Computed values

Ti2AlN in P63/mmc, substitutional manganese on the aluminum site by RPBE on r2SCAN geometries (remark: not checked against measurements) → solution energy (against bulk Mn and bulk Al) 1.12 eV
TiSi2 in Cmcm, substitutional nickel on the silicon site, lowest-energy inequivalent site by RPBE on r2SCAN geometries (remark: not checked against measurements) → solution energy (against bulk Ni and bulk Si) -0.62 eV
amorphous InGaZnO4, one Ar atom, at one cell's lowest site, centred 2.29 Å from the nearest atom of the undisturbed glass, closest contact Ar to Zn 2.83 Å by rev-vdW-DF2 on r2SCAN+rVV10 geometries (remark: not checked against measurements; a learned potential made the glass; bonds of the glass change) → solution energy (from the free gas, negative if bound) 0.60 eV
MoP in P-6m2, substitutional silver on the molybdenum site, element-rich limits at μ_i = μ_i(pure element) or where a vacancy formation energy reaches zero, other compounds neglected by PBEsol on r2SCAN geometries (remark: not checked against measurements) → solution energy (Mo-rich, Ag from bulk Ag) 3.31 eV, solution energy (P-rich, Ag from bulk Ag) 1.79 eV
rhodium interstitial in amorphous AlN, q = -1 e, Fermi level in mid-gap, arithmetic mean over the global-minimum sites of the cells by PBEsol on r2SCAN geometries (remark: not checked against measurements; a learned potential made the glass) → solution energy (against bulk Rh) 1.61 eV, solution energy (against a free Rh atom) -5.06 eV
HfC in Fm-3m, substitutional antimony on the carbon site, element-rich limits at μ_i = μ_i(pure element) or where a vacancy formation energy reaches zero, other compounds neglected by RPBE on r2SCAN geometries (remark: not checked against measurements) → solution energy (Hf-rich, Sb from bulk Sb) 4.91 eV, solution energy (C-rich, Sb from bulk Sb) 6.03 eV
Ta2AlC in P63/mmc, substitutional zinc on the tantalum site by optB86b-vdW on r2SCAN geometries (remark: not checked against measurements) → solution energy (against bulk Zn and bulk Ta) 2.69 eV
V in Im-3m, Cl at a vacancy trap site, Cl adjacent to 10 V, relative to the vacancy-free host and Cl2 gas by r2SCAN meta-GGA (remark: not checked against measurements; run without spin, though r2SCAN would give the crystal moments) → solution energy (without zero-point energy) 0.96 eV, solution energy (with zero-point energy) 0.97 eV
H-free amorphous silicon oxycarbide (9% C) with one extra Mg atom, q = +2 e, Fermi level in mid-gap, arithmetic mean over the global-minimum sites of the cells by PBEsol on r2SCAN geometries (remark: not checked against measurements; the glass is a bond-switching model) → solution energy (against bulk Mg) -0.07 eV, solution energy (against a free Mg atom) -1.79 eV
ScAl in Pm-3m, substitutional bismuth on the aluminum site, element-rich limits at μ_i = μ_i(pure element) or where a vacancy formation energy reaches zero, other compounds neglected by optB86b-vdW on r2SCAN geometries (remark: not checked against measurements) → solution energy (Sc-rich, Bi from bulk Bi) 0.03 eV, solution energy (Al-rich, Bi from bulk Bi) 0.98 eV
borosilicate glass with four B to 15 Si (modelled as Si30B8O72), one triplet O2 molecule, at one cell's lowest site, centred 3.13 Å from the nearest atom of the undisturbed glass, closest contact O to B 3.00 Å by PBE0-D3(BJ) on r2SCAN+rVV10 geometries (remark: not checked against measurements; the glass is a bond-switching model; the search can miss sites where the gas takes an electron or reacts) → solution energy (from the free gas, negative if bound) -0.22 eV
NbSi2 in P6222, cadmium interstitial by PBEsol on r2SCAN geometries (remark: not checked against measurements; it pushes an atom of Si off its site) → solution energy (against bulk Cd) 5.34 eV
Ta2C in P-3m1, ruthenium interstitial by optB86b-vdW on r2SCAN geometries (remark: not checked against measurements) → solution energy (against bulk Ru) 5.66 eV
ZrB2 in P6/mmm, substitutional zinc on the zirconium site by r2SCAN meta-GGA (remark: not checked against measurements; may not be converged with the cell's size) → solution energy (against bulk Zn and bulk Zr) 4.65 eV
Ta2N in P-31m, substitutional calcium on the tantalum site, element-rich limits at μ_i = μ_i(pure element) or where a vacancy formation energy reaches zero, other compounds neglected by optB86b-vdW on r2SCAN geometries (remark: not checked against measurements) → solution energy (Ta-rich, Ca from bulk Ca) 1.31 eV, solution energy (N-rich, Ca from bulk Ca) -0.24 eV
single Ir interstitial in densified amorphous SiO2, q = +1 e, Fermi level in mid-gap, arithmetic mean over the global-minimum sites of the cells by r2SCAN+rVV10 on r2SCAN geometries (remark: not checked against measurements; the glass is a bond-switching model) → solution energy (against bulk Ir) 5.62 eV, solution energy (against a free Ir atom) -1.95 eV